formula & space group & case & functional & remark & result \\
\hline
SiO$_2$ on the {0001} faces of 4H-SiC & - & C atom (bonded to 4 Si at 1.75 to 1.88 Å; 2.5 Å from the defect's centre; 1.6 Å into the 4H-SiC from the interface at the Si face (0001) of 4H-SiC) at a C dangling bond (backed by three Si, a C adatom over a second-layer C) with N in place of the C (charge 0; 0.3 Å into the amorphous SiO2 from the interface at the Si face (0001) of 4H-SiC) in a stack & r2SCAN ΔSCF on HSE06 geometries & atoms' shifts narrowly missed their lab check; one small model of the interface; atoms move off their sites & C 1s BE shift vs. the same atom without the defect 1.09 eV \\
orthorhombic silicon carbodiimide nitride & Aea2, no. 41 & Mo in an interstitial position (Mo$_\text{i}$) & DFT-r2SCAN & the spin is unsure; a lower state may be missing & number of unpaired electrons in the -3 charge state 1; number of unpaired electrons in the -4 charge state 2; local magnetic moment on the Mo atom in charge state +3, within its PAW sphere 2.58 Bohr magnetons; local magnetic moment on the Mo atom in charge state +1, within its PAW sphere 0.77 Bohr magnetons; local magnetic moment on the Mo atom in charge state -1, within its PAW sphere 0.87 Bohr magnetons; local magnetic moment on the Mo atom in charge state -2, within its PAW sphere 1.59 Bohr magnetons \\
Al3Sc & Pm-3m & L12 structure, in compression along [110], other stresses relaxed & DFT-r2SCAN & - & strain energy at 0.8% compressive strain 0.7 meV per atom; strain energy at 2% compressive strain 4.5 meV per atom; strain energy at 4% compressive strain 18.8 meV per atom; strain energy at 6% compressive strain 45.0 meV per atom; strain energy at 8% compressive strain 85.8 meV per atom; strain energy at 10% compressive strain 143.6 meV per atom \\
fluorine interstitial close to the amorphous Al$_2$O$_3$/amorphous InGaZn$_4$O$_7$ interface & - & 3.7 Å into the amorphous Al2O3 from interface 1, bonded to 1 Al at charge +1, bonded to 2 Al at charge -1, Fermi level at the VBM of amorphous InGaZn4O7, against F2 molecules & DFT-r2SCAN & one site in one model; includes a wider rearrangement of the stack; the defect moves or rebonds away from this site; its depth differs with its charge; not checked against measurements & defect formation energy in charge state +1 -1.36 eV \\
attack of HF on Sn(CH$_3$)$_2$(OH)-OSn(OH)$_2$CH$_3$ (a cluster representing a tin-oxo resist) that breaks the Sn–O bond in water & - & 3 further explicit waters, etchant at 1 mol/L, a path on which the metal first binds the new group & ωB97M-V/SMD//B3LYP-D4 & this method missed its lab check; the metal has fewer neighbors than in many solids, so may react far more easily than its film; the metal may hold too few waters; ωB97M-V's barriers on metals are below measured ones; forms with a further bridge, which can be much lower, were left out & overall free-energy barrier ΔG‡ (25 °C, largest climb from the reactants or any earlier minimum) 28.6 kJ mol⁻¹; log₁₀(k$_{TST}$/s⁻¹) per bond (25 °C, [etchant] = 1 M) 7.8 \\
zinc-blende Si$_{0.5}$Ge$_{0.5}$ & F$\bar{4}$3m, no. 216 & substitutional Ir impurity at the Si site (Ir$_\text{Si}$), an ordered alloy, net spin 0 μB at charge +1 and 1 μB at charge 0 & HISS & such values missed their lab check & classical (Franck-Condon) emission energy for radiative electron capture at charge +1 0.60 eV; optical ionization energy (vertical) for electron detrapping from charge 0 0.87 eV; vertical optical emission energy, defect to valence band, charge 0 before capture 0.48 eV; vertical hole photoionization energy of the defect in charge state +1 0.75 eV \\
orthorhombic titanium monosilicide & Pnma, no. 62 & diffusion of interstitial Sb, axes b < c < a & DFT-r2SCAN & - & net atomic charge of Sb from Bader analysis, lowest-energy state -1.13 e; μ(Sb) in the lowest-energy state 0 Bohr magnetons; relaxation volume in the lowest-energy state 28.2 Å3; d$_{min}$(Sb-Si) in the lowest-energy configuration 2.60 angstrom; d$_{min}$(Sb-Ti) in the lowest-energy configuration 2.63 angstrom \\
amorphous In2O3 & - & O atom (bonded to 4 In; 3.46 Å from the defect) at an O vacancy holding one H (charge +1; as H on metal; the missing O was bonded to 3 In; nearest metals In at 2.1 Å, In at 2.2 Å, In at 2.3 Å, In at 3.1 Å and In at 3.2 Å) & DFT-r2SCAN & such values missed their lab check; a learned potential made the glass & C_Q (e²qQ/h) of ¹⁷O -2.71 MHz; electric-field-gradient (EFG) asymmetry η 0.62 \\